## VCo3Se4 (vanadium cobalt selenide) (P-43m)
PBEsol+DMFT results
largest paramagnetic-state d-shell local moment at long times: 0.534 Bohr magnetons
max. d-shell μ_inst: 1.837 Bohr magnetons

## CdZn2Se3 (P3m1)
DFT (PBEsol) results
calculated bandgap: 0.73 eV

## intermetallic V3Nb5 (P4/mmm)
hybrid DFT (HSE06) results
DOS near E_F (about ±0.2 eV): 1.315 states/eV per atom

## intermetallic TaPt2 (Immm), +3.6% shear strain between [100] and [010]
DFT (r2SCAN) results
softest optical mode frequency at q = 0 (negative if unstable): 101.9 cm^-1

## ordered Sn0.25Ge0.75O2 (P2/m)
r2SCAN+rVV10 results
cell volume per atom: 9.9 Å³/atom

## intermetallic CaAg2 (Imma)
DFT (PBEsol) results
DOS near E_F (about ±0.2 eV): 0.374 states/eV per atom
isotropically averaged Drude plasma energy: 5.165 eV
ρ_0λ averaged over transport directions: 15.11 10⁻¹⁶ Ω m²

## In4BAs2PSb2 (Cm)
HSE12s+SOC results
calculated lowest direct band-gap energy E_dir: 0.368 eV

## In2TeSe (Cm), +3% uniaxial strain along [010]
MACE-MPA-0+D3(BJ) (machine-learned potential) results
remark: doubtful: it relaxed to a cell whose proportions differ from the given one's by over 8%
energy relative to the unstrained structure: 2.761 meV/atom
σ_uniaxial (tensile > 0): 0.998 GPa